Simulation summary

crystal  symmetry  theory  result
MoReO6  P4/mmm  PET-OMat-S (machine-learned potential)  elastic constant C44 100.0 GPa; Poisson's ratio νH in the Hill approximation 0.234; longitudinal sound speed in the polycrystalline material 8.333 km/s; polycrystalline transverse sound velocity 4.911 km/s; elastic-constant Debye temperature TD 676.0 K
Zr2HfC2N  P3m1  PET-OMAD-S (machine-learned potential)  elastic constant C44 179.5 GPa; Poisson's ratio νH in the Hill approximation 0.219; longitudinal sound speed in the polycrystalline material 7.003 km/s; polycrystalline transverse sound velocity 4.199 km/s; elastic-constant Debye temperature TD 599.7 K
ZnMgGeSb2  P-6m2  PET-MAD-S 1.6 (machine-learned potential)  elastic constant C44 2.75 GPa; Poisson's ratio νH in the Hill approximation 0.397
PtAuIn4  R-3m  SevenNet-l3i5 (machine-learned potential)  elastic constant C44 12.56 GPa